Compound, Symmetry, Functional, Result, experiment
orthorhombic LiVF₃, #70, r2SCAN+rVV10, calculated Eg^dir 3.06 eV, -
tetragonal cobalt ferrite (CoFe₂O₄), #91, HSE, calculated Eg^dir 2.88 eV; density ρ 5.30 g/cm3, "CoFe2O4 (spinel, Fd-3m): density 5.29 g/cm³ (X-ray density)"
monoclinic CsAlTeS, #5, HSEsol, calculated Eg^dir 3.53 eV; density ρ 3.65 g/cm3; decomposition energy ΔEd (compound minus competing phases) 24 meV per atom, -
rhombohedral K₉Y₄Sb₇, #160, HSE, calculated Eg^dir 1.10 eV, -
orthorhombic RbVMoF₆, #47, r2SCAN+U+rVV10, calculated Eg^dir 1.94 eV, -
orthorhombic Ba₂Mn₂SbAs₃, #44, r2SCAN+rVV10, calculated Eg^dir 0.49 eV, -
trigonal La₂CCl₂, #164, r2SCAN+D4, calculated Eg^dir 0.68 eV, -
orthorhombic rhodium vanadate (RhVO₄), #63, HSE, calculated Eg^dir 2.36 eV, -
monoclinic indium monoselenide, -, HSE, calculated Eg^dir 1.71 eV, InSe (layered): smallest direct gap 1.42 eV (optical)
Li2MgCdP2, P-4m2, HSE, calculated Eg^dir 2.22 eV, -
tetragonal LiBaN, #131, HSE, calculated Eg^dir 0.52 eV, -
rhombohedral BaBiO3, R-3, r2SCANh, calculated Eg^dir 2.00 eV; density ρ 7.97 g/cm3; decomposition energy ΔEd (compound minus competing phases) -29 meV per atom, BaBiO3 (orthorhombic): density 7.88 g/cm³